Calculated properties

Within r²SCAN+rVV10, the (110) surface of orthorhombic LiNO₃·3H₂O (Cmcm) (H termination above OH) is found to have a filled surface-state position with respect to the VB maximum of 0.14 eV and a directionally averaged tensile surface stress of 0.0 N/m.